Q: What does LAK on r²SCAN geometries give for an In atom (neighbours O at 2.03, 2.11, 2.12, 2.28 and 2.32 Å; nearest metal Ga at 2.98 Å; 2.58 Å from the defect) at an O vacancy (charge +2; the missing O was bonded to 2 In and 2 Zn; nearest metals In at 2.0 Å, Zn at 2.5 Å, In at 2.6 Å, Zn at 3.1 Å and Zn at 3.3 Å) in low-density a-InGaZnO4 model with ρ = 5.53 g·cm⁻³ (remark: such values missed their lab check, which had only other elements; a learned potential made the glass; includes a lasting rearrangement of the glass)?
A: The C_Q(¹¹⁵In) is 446 MHz and the quadrupolar asymmetry parameter η_Q is 0.06.